Crystal & Symmetry & Case & Theory & Remark & Formation energy [eV per atom] \\
\hline
Al4P3As & Amm2 & - & PET-OMat-S (machine-learned potential) & - & -0.59 \\
GaTaC2 & P3m1 & - & DFT-PBE & - & 0.32 \\
AgSe$_2$NbO$_7$ & Cmcm & - & DFT (LDA) & doubtful: it includes the strain energy of another functional's geometry & -1.54 \\
Ba3Ti2PbO9 & Cmmm & - & DFT-PBE & - & -2.62 \\
MoSiC$_2$ & P$\bar{4}$m2 & - & PET-OMat-S (machine-learned potential) & - & 0.36 \\
CoCuSbAs & P3m1 & - & DFT-PBE & - & -0.01 \\
Nb$_2$Cd$_3$Bi$_4$ & P$\bar{4}$3m & - & DFT (r2SCAN) & - & 0.44 \\
AlB3N4 & P-6m2 & - & PET-OMat-S (machine-learned potential) & doubtful: it includes the strain energy of another functional's geometry & -0.62 \\
InNbN2Br2 & - & sheet & DFT-PBE & doubtful: it includes the strain energy of another functional's geometry & -0.59 \\
YScGaN$_3$ & P3m1 & - & DFT-PBE & doubtful: it includes the strain energy of another functional's geometry & -1.14 \\
Li$_3$Ag$_3$H$_5$Br & P3m1 & - & DFT-PBEsol & - & -0.11 \\
Ag$_3$SCl & R3 & - & rSCAN & doubtful: it includes the strain energy of another functional's geometry & -0.31 \\